Simulation summary

With HISS+SOC, we obtain for orthorhombic diniobium nitride (space group Pnnm) a calculated band gap of 0.00 eV. As measured, Nb2N (phase not stated) has a band gap of 0 eV (a metal, no gap). Calculations on tetragonal Rh3Cu (space group P4/mmm) with PBEsol yield an elastic Debye temperature of 465.0 K. Calculations on NiAuAg2 (space group R3m) with RPA@PBEsol (remark: doubtful: it includes the strain energy of another functional's geometry) yield an energy of formation of 0.16 eV per atom. Calculations on rhombohedral Bi3InSe3Te3 (space group R3m) with GFN1-xTB (tight binding) yield a shear modulus (Hill average) of 12.32 GPa, a Young's modulus (Hill average) of 33.38 GPa, an elastic constant C11 of 74.57 GPa, an elastic constant C12 of 30.47 GPa, an elastic constant C13 of 27.20 GPa and an elastic constant C33 of 41.49 GPa.